Computed values

crystal, system, theory, new Ge-H bond length in the product [Å]
"Ge(111), with one H on each top Ge atom", "etch step (*Ge)SiHCl2 + H2O(g) → *GeH + SiHCl2(OH)(g) (H2O breaking the last Si-Ge back bond), 1.25 nm² cell", r²SCAN+rVV10, 1.54